NaGd3GeS7 (P63): calculated and measured properties

Lattice constant a: calculated: PBE+U 10.07 Å | experiment: 9.865 Å (hexagonal, single crystal)
Lattice constant c: calculated: PBE+U 5.878 Å | experiment: 5.801 Å (hexagonal, single crystal)